Computed values

crystal & symmetry & theory & result \\
\hline
CaAu$_{3}$ & #194 & r²SCAN & ħω_p 6.07 eV; root-mean-square Fermi velocity 9.27 ×10⁵ m/s; ρλ 13.2 ×10⁻¹⁶ Ω m²; min. plasma freq. 6.04 eV; largest principal plasma frequency 6.12 eV; resistivity–mean free path product along the best axis 13.0 ×10⁻¹⁶ Ω m² \\
TiNbZn & #42 & r²SCAN & ħω_p 4.42 eV; root-mean-square Fermi velocity 4.64 ×10⁵ m/s; ρλ 12.8 ×10⁻¹⁶ Ω m²; min. plasma freq. 2.62 eV; largest principal plasma frequency 5.14 eV; resistivity–mean free path product along the best axis 9.18 ×10⁻¹⁶ Ω m² \\
Au$_{2}$AgGa & #14 & r²SCAN & ħω_p 5.72 eV; root-mean-square Fermi velocity 8.84 ×10⁵ m/s; ρλ 14.1 ×10⁻¹⁶ Ω m²; min. plasma freq. 5.42 eV; largest principal plasma frequency 5.96 eV; resistivity–mean free path product along the best axis 13.1 ×10⁻¹⁶ Ω m² \\
Ni$_{3}$ZrS$_{3}$ & #148 & r²SCAN & ħω_p 2.08 eV; root-mean-square Fermi velocity 3.28 ×10⁵ m/s; ρλ 38.5 ×10⁻¹⁶ Ω m²; min. plasma freq. 1.14 eV; largest principal plasma frequency 2.42 eV; resistivity–mean free path product along the best axis 28.6 ×10⁻¹⁶ Ω m² \\
LaNiRhSbAs & P4/nmm & r²SCAN & ħω_p 2.79 eV; root-mean-square Fermi velocity 4.15 ×10⁵ m/s; ρλ 29.6 ×10⁻¹⁶ Ω m²; min. plasma freq. 2.09 eV; largest principal plasma frequency 3.08 eV; resistivity–mean free path product along the best axis 23.4 ×10⁻¹⁶ Ω m² \\
YMg2Ga4 & C2/c & r²SCAN & ħω_p 3.92 eV; root-mean-square Fermi velocity 5.39 ×10⁵ m/s; ρλ 19.4 ×10⁻¹⁶ Ω m²; min. plasma freq. 2.73 eV; largest principal plasma frequency 4.97 eV; resistivity–mean free path product along the best axis 13.1 ×10⁻¹⁶ Ω m² \\
YFe$_{2}$SiP & #107 & r²SCAN & ħω_p 2.33 eV; root-mean-square Fermi velocity 2.41 ×10⁵ m/s; ρλ 24.4 ×10⁻¹⁶ Ω m²; min. plasma freq. 1.96 eV; largest principal plasma frequency 2.93 eV; resistivity–mean free path product along the best axis 17.0 ×10⁻¹⁶ Ω m² \\
Tm$_{2}$MgGe$_{2}$ & #127 & r²SCAN & ħω_p 2.81 eV; root-mean-square Fermi velocity 5.29 ×10⁵ m/s; ρλ 34.0 ×10⁻¹⁶ Ω m²; min. plasma freq. 2.46 eV; largest principal plasma frequency 3.40 eV; resistivity–mean free path product along the best axis 23.2 ×10⁻¹⁶ Ω m² \\
InZrTe & P4/nmm & r²SCAN & ħω_p 4.11 eV; root-mean-square Fermi velocity 5.68 ×10⁵ m/s; ρλ 18.6 ×10⁻¹⁶ Ω m²; min. plasma freq. 2.54 eV; largest principal plasma frequency 4.71 eV; resistivity–mean free path product along the best axis 14.9 ×10⁻¹⁶ Ω m² \\
Ca$_{3}$Rh$_{2}$As$_{4}$ & #12 & r²SCAN & ħω_p 2.51 eV; root-mean-square Fermi velocity 3.93 ×10⁵ m/s; ρλ 32.6 ×10⁻¹⁶ Ω m²; min. plasma freq. 0.91 eV; largest principal plasma frequency 3.41 eV; resistivity–mean free path product along the best axis 17.1 ×10⁻¹⁶ Ω m² \\
MnCoCuZn & #216 & r²SCAN & ħω_p 6.37 eV; root-mean-square Fermi velocity 8.35 ×10⁵ m/s; ρλ 11.0 ×10⁻¹⁶ Ω m²; degree of spin polarization of the current 85 % \\
SrLa$_{2}$SnO & #123 & r2SCAN+rVV10 & ħω_p 4.01 eV; root-mean-square Fermi velocity 4.85 ×10⁵ m/s; ρλ 15.3 ×10⁻¹⁶ Ω m²; min. plasma freq. 3.94 eV; largest principal plasma frequency 4.04 eV; resistivity–mean free path product along the best axis 15.2 ×10⁻¹⁶ Ω m² \\
MnAu4Al2 & I4/mmm & r²SCAN & ħω_p 5.97 eV; root-mean-square Fermi velocity 8.93 ×10⁵ m/s; ρλ 12.9 ×10⁻¹⁶ Ω m²; min. plasma freq. 5.78 eV; largest principal plasma frequency 6.33 eV; resistivity–mean free path product along the best axis 11.3 ×10⁻¹⁶ Ω m² \\
ErTl$_{3}$ & #221 & r²SCAN & ħω_p 6.74 eV; root-mean-square Fermi velocity 9.88 ×10⁵ m/s; ρλ 11.5 ×10⁻¹⁶ Ω m² \\
Y$_{5}$Au$_{2}$Sb & #140 & r²SCAN & ħω_p 2.08 eV; root-mean-square Fermi velocity 2.27 ×10⁵ m/s; ρλ 28.0 ×10⁻¹⁶ Ω m²; min. plasma freq. 1.88 eV; largest principal plasma frequency 2.43 eV; resistivity–mean free path product along the best axis 22.0 ×10⁻¹⁶ Ω m² \\
VGa & #11 & r²SCAN & ħω_p 1.17 eV; root-mean-square Fermi velocity 2.30 ×10⁵ m/s; ρλ 92.1 ×10⁻¹⁶ Ω m²; min. plasma freq. 0.97 eV; largest principal plasma frequency 1.40 eV; resistivity–mean free path product along the best axis 66.8 ×10⁻¹⁶ Ω m² \\